According to PW91, WC-type NbN (space group P$\bar{6}$m2, #187) has a density of states within about 0.2 eV of the Fermi energy of 0.119 states/eV per atom. At the LDA level, the (010) surface of Ta3Ti (space group Cmmm) (7.0 Å film) shows a density of states within about 0.2 eV of the Fermi energy of 1.645 states/eV per atom. At the r2SCAN level, the (101) surface plane of YCo$_{2}$B$_{2}$ (space group I4/mmm, #139) (10.0 Å thick layer) shows a density of states within about 0.2 eV of the Fermi energy of 0.439 states/eV per atom. At the PBEsol level, the (10$\bar{1}$0) surface plane of PtAu (space group R$\bar{3}$m, #166) (4.1 Å thick layer) shows a density of states within about 0.2 eV of the Fermi energy of 0.985 states/eV per atom. At the PBE level, the (100) surface of PdNiGeSi (space group Pmn21) (8.4 Å film) shows a density of states within about 0.2 eV of the Fermi energy of 0.443 states/eV per atom. At the PBEsol level, the (11$\bar{2}$0) surface plane of NiAgIn (space group P3m1, #156) (6.6 Å thick layer) shows a density of states within about 0.2 eV of the Fermi energy of 0.590 states/eV per atom. At the PBE level, the (010) surface plane of Pd$_{2}$Zn (space group Pnma, #62) (8.4 Å thick layer) (remark: doubtful) shows a density of states within about 0.2 eV of the Fermi energy of 0.337 states/eV per atom. According to LDA, the (100) surface plane of NbWMo (space group Fmm2, #42) (4.8 Å thick layer) has a density of states within about 0.2 eV of the Fermi energy of 1.450 states/eV per atom. At the PBE level, the (010) surface plane of HfZr$_{2}$CN$_{2}$ (space group Immm, #71) (4.6 Å thick layer) shows a density of states within about 0.2 eV of the Fermi energy of 0.450 states/eV per atom. According to r2SCAN, a (101)-cut slab of NiFe (parent-cubic {111} orientation, thickness of about 10 Å, with replacement of the outermost iron by ruthenium) has a density of states within about 0.2 eV of the Fermi energy of 0.679 states/eV per atom, a spin polarisation in the vicinity of the Fermi level of -30.38 % and a maximum atom-resolved spin moment of 3.082 μB. According to PBE, the (11$\bar{2}$0) surface plane of PtSeTe (space group P3m1, #156) (5.9 Å thick layer) has a density of states within about 0.2 eV of the Fermi energy of 0.335 states/eV per atom. According to PBE, the (110) surface plane of Ti$_{2}$CN (space group P4/mmm, #123) (8.6 Å thick layer) has a density of states within about 0.2 eV of the Fermi energy of 0.269 states/eV per atom.